Computed values

compound; case; functional; remark; result
α-cristobalite SiO2(101) with 4.9 NH2 per nm²; "etch step (*O)SiF3 + H2O(g) → *OH + SiF3(OH)(g) (H2O breaking the last Si-O back bond; once the site has reacted with 2 HF), 1.63 nm² slab model"; rev-vdW-DF2//r2SCAN+rVV10; "not checked against measurements; the surface is metastable, as it has a lower form"; "adsorption energy before reaction (negative if bound) -0.54 eV; reaction energy (from the separated reactants to the separated products) 0.45 eV; reaction energy (from the separated reactants to the separated products, at the best site found) 0.24 eV; reaction energy (from the separated reactants to the adsorbed products, before desorption) -0.32 eV"
β-Si3N4(0001) surface with 6.0 NH2/nm² and 6.0 NH/nm²; "reaction N-SiBr3* + NH3 → N-SiBr2(NH2)* + HBr (co-reactant's ligand exchange; following N-H* + SiBr4 → N-SiBr3* + HBr; the grafted Si is bonded to one NH of the surface), lateral cell size 1.50 nm²"; HSE06-D3(BJ)//r2SCAN+rVV10 with a CCSD(T) cluster correction; not checked against measurements; "adsorption energy before reaction (negative if bound) -0.33 eV; reaction energy (from the separated reactants to the separated products) 0.26 eV; reaction energy (from the separated reactants to the adsorbed products, before desorption) -0.07 eV; desorption energy of the gaseous product 0.34 eV"
(2×1)-reconstructed Si(100) carrying one Br on every dimer atom; etch step (*Si)2(*SiBr)SiBr + Cl(g) → (*Si)2SiBrCl + *SiBr• (Cl• breaking the Si-Si dimer bond), A = 1.18 nm² per surface cell; rev-vdW-DF2//r2SCAN+rVV10; "not checked against measurements; without the halogen atom's spin-orbit coupling"; "adsorption energy before reaction (negative if bound) -0.60 eV; reaction energy (from the separated reactants to the product) -1.13 eV; reaction energy (from the separated reactants to the product, at the best site found) -1.28 eV"
H-covered Ge(110) with one adatom bound to each topmost Ge; etch step (*Ge)(*GeH)2Ge• + CCl4(g) → (*Ge)(*GeH)2GeCl + CCl3(g) (the dangling bond taking Cl from CCl4), 1.36 nm² slab model; r2SCAN+rVV10; not checked against measurements; "adsorption energy before reaction (negative if bound) -0.34 eV; reaction energy (from the separated reactants to the separated products) -1.00 eV; reaction energy (from the separated reactants to the adsorbed products, before desorption) -1.27 eV; desorption energy of the gaseous product 0.26 eV"